DFT results

ordered Hf₀.₅Ti₀.₅S₂ (space group Cmmm), vanadium atom occupying a Hf lattice site, substituted fraction x = 1/4
functional: DFT (PBEsol)
remark: doubtful: the moment doesn't fit the electron count, so bands are partly filled on this k-mesh
net magnetic moment of the simulation cell (spin only): 0.556 Bohr magnetons
max. atomic spin moment ms: 0.413 Bohr magnetons

magnesium cadmium zinc oxide MgCdZnO₃ (space group P3̄m1), neutral V(Mg), 48-atom supercell
functional: DFT-LDA
net magnetic moment of the simulation cell (spin only): 1.923 Bohr magnetons
max. atomic spin moment ms: 0.200 Bohr magnetons

chalcopyrite magnesium silicon nitride, neutral Si(N), 32-atom supercell
functional: r2SCAN meta-GGA
net magnetic moment of the simulation cell (spin only): 1 Bohr magnetons
max. atomic spin moment ms: 0.242 Bohr magnetons

scandium zinc indium oxide ScZnInO₄ (space group R3m), Ga(Zn), substituted fraction x = 1/4
functional: HSE06 hybrid DFT
remark: doubtful
net magnetic moment of the simulation cell (spin only): 0.249 Bohr magnetons
max. atomic spin moment ms: 0.031 Bohr magnetons

VSeO₄ (space group P2₁/c), neutral v(O) (next to 1 Se and 2 V), 48-atom supercell
functional: r2SCAN+D3(BJ)
net magnetic moment of the simulation cell (spin only): 8 Bohr magnetons
max. atomic spin moment ms: 0.717 Bohr magnetons

lanthanum yttrium oxide (LaYO₃) (space group P2/m), neutral V(La), 30-atom supercell
functional: DFT (PBE)
net magnetic moment of the simulation cell (spin only): 1 Bohr magnetons
max. atomic spin moment ms: 0.407 Bohr magnetons

Hf3ZrSe8 (space group P2/m), V substituting for Hf (site 2 of 2), 1 in 6
functional: PBE+D3(BJ)
remark: doubtful: the moment doesn't fit the electron count, so bands are partly filled on this k-mesh
net magnetic moment of the simulation cell (spin only): 1.232 Bohr magnetons
max. atomic spin moment ms: 1.281 Bohr magnetons

scandium lead niobium oxide ScPb₂NbO₆ (space group Amm2), N(O) (next to 1 Nb, 1 Pb and 1 Sc), 8.33% N-doped
functional: PW91
net magnetic moment of the simulation cell (spin only): 1 Bohr magnetons
max. atomic spin moment ms: 0.736 Bohr magnetons

ordered Hf₀.₂₅Ti₀.₇₅O₂ (space group C222), In(Ti) (site 1 of 2), substituted fraction x = 1/9
functional: PBEsol+U
net magnetic moment of the simulation cell (spin only): 1 Bohr magnetons
max. atomic spin moment ms: 0.387 Bohr magnetons

MnSiN2 (space group Pna21), Sb substituting for Si, 1 in 8
functional: r2SCAN meta-GGA
net magnetic moment of the simulation cell (spin only): 1 Bohr magnetons
max. atomic spin moment ms: 3.913 Bohr magnetons

CdI2-type magnesium bromide (space group P3̄m1), Te(Br), 1-in-18 doping, with -0.5% equibiaxial strain parallel to (0001)
functional: DFT-LDA
net magnetic moment of the simulation cell (spin only): 0.999 Bohr magnetons
max. atomic spin moment ms: 0.367 Bohr magnetons

hexagonal H₂CdO₂, neutral V(Cd), -1.6% biaxial strain in the (0001) plane of the ordered structure, 45-atom supercell
functional: PBE+D3
net magnetic moment of the simulation cell (spin only): 1.95 Bohr magnetons
max. atomic spin moment ms: 0.152 Bohr magnetons

HfSiC₂ (space group P3m1), N(C) (next to 4 Si), 25% N-doped
functional: DFT (PBEsol)
remark: doubtful
net magnetic moment of the simulation cell (spin only): 0.494 Bohr magnetons
max. atomic spin moment ms: 0.157 Bohr magnetons

gallium aluminum indium oxide Ga₂AlInO₆ (space group R3), Pb(In), substituted fraction x = 1/4
functional: DFT (PBE)
net magnetic moment of the simulation cell (spin only): 0.926 Bohr magnetons
max. atomic spin moment ms: 0.208 Bohr magnetons

alpha-magnesium antimonide, neutral V(Mg) (6-fold site), 30-atom supercell
functional: DFT (PBEsol)
remark: doubtful
net magnetic moment of the simulation cell (spin only): 0.137 Bohr magnetons
max. atomic spin moment ms: 0.011 Bohr magnetons

AlCo (space group P-6m2), Fe substituting for Co, 1 in 18
functional: DFT (PBEsol)
remark: doubtful
net magnetic moment of the simulation cell (spin only): 9.789 Bohr magnetons